Simulation summary

cubic Co₆BSn₂ [Fm3̄m, #225], (111)-oriented surface, 17.2 Å slab / HSE06 (remark: doubtful: it includes the strain energy of another functional's geometry) / E_surf: -1.7 J m⁻²
monoclinic AuSc₄Se₃ [P2/c, #13], (010)-oriented surface, 7.7 Å slab / HISS (remark: doubtful: it includes the strain energy of another functional's geometry) / E_surf: 1.3 J m⁻²
rhombohedral TaSc₆O₁₂ [R3̄, #148], (112̄0)-oriented surface, 9.2 Å slab / SevenNet-l3i5 (machine-learned potential) (remark: doubtful: the cells may differ in a second way, such as a distortion that only some of them made, so their differences needn't come from the stated change) / E_surf: 1.0 J m⁻²
orthorhombic CuLaO₃ [Ama2, #40], (010)-oriented surface, 6.3 Å slab / HSE06 / E_surf: 1.0 J m⁻²
CrB-type SrGe, (001)-oriented surface, 14.5 Å slab / PET-OMAD-S (machine-learned potential) / E_surf: 0.6 J m⁻²
orthorhombic NiVGe [Pnma, #62], (110)-oriented surface, 9.3 Å slab / r²SCAN+rVV10 / E_surf: 2.4 J m⁻²
monoclinic CuCsAs [C2/m, #12], (010)-oriented surface, 6.2 Å slab / SevenNet-0 (machine-learned potential) / E_surf: 0.3 J m⁻²
rhombohedral Co₂Se₃ [R3̄c, #167], (0001)-oriented surface, 10.3 Å slab / MS-PBEl (remark: doubtful: it includes the strain energy of another functional's geometry) / E_surf: 1.0 J m⁻²
rhombohedral Ga₄PdIr₂Ba [R3̄m, #166], (112̄0)-oriented surface, 8.5 Å slab / BEEF-vdW (remark: doubtful: it includes the strain energy of another functional's geometry) / E_surf: 1.0 J m⁻²
trigonal U₂N₃ [P3̄m1, #164], (101̄1)-oriented surface, 8.3 Å slab / PBEsol / E_surf: 1.8 J m⁻²
InGa4As4Sb [Imm2], (100) surface, 8.3 Å film / PBEsol+D3 (remark: doubtful: it includes the strain energy of another functional's geometry) / E_surf: 0.8 J m⁻²
orthorhombic CdZn₂Te₃ [Cmc2₁, #36], (100)-oriented surface, 13.1 Å slab / SG4 (remark: doubtful: it includes the strain energy of another functional's geometry) / E_surf: 0.2 J m⁻²